First-principles data

Within TM, a Ge_Sn center in tetragonal strontium orthostannate (P42/ncm) (1 out of 4) (remark: doubtful: it includes the strain energy of another functional's geometry) is found to have a substitution energy E_sub of -0.1 eV.
A Ca_Ba center (site 2 of 2) in 6H-barium ruthenate (P63/mmc) (1 out of 6) was studied in BEEF-vdW (remark: doubtful: it includes the strain energy of another functional's geometry), where its substitution energy E_sub equals 0.7 eV.